First-principles data

compound	symmetry	case	theory	remark	median of the energy distribution of optical transitions [eV]
CuScS2	I-42d	-	PBEsol	-	3.511
RbO	Cmce	-	PBE0	-	13.74
CaSb2O4	C2/m	-	HSE06	-	7.376
tetragonal BaTiO3	P4mm	-	PBEsol	doubtful: two programs disagree under PBEsol	6.611
monoclinic Cu2GeS3	-	-	PBEsol	-	2.390
Ba2CPNIBr	Cm	1 + 1 superlattice	GW (G₀W₀@HSE06)	-	8.646
BaMg2Sb2	I4/mmm	-	HSE06	-	3.804
TiGeO4	Cmmm	1 + 1 superlattice	PBEsol	-	6.540